Ba2YbIrO6 (Fm-3m) by HSE06 -> calculated energy gap 0.81 eV
Ba4CuZn3 (Pmm2) by r2SCAN -> calculated energy gap 0.00 eV
C2HfSc3Sn2 (P3m1, No. 156) by r2SCAN -> calculated energy gap 0.00 eV
C7H10AgClN2O4 (P-1, No. 2) by HSE06 -> calculated energy gap 4.05 eV